DFT results

Within r²SCAN, rhombohedral Li7TaO6 (R3) is found to have a ρ of 4.22 g/cm3, an energy above the convex hull of competing phases of 35 meV atom⁻¹ and a cohesive energy of 4.95 eV per atom.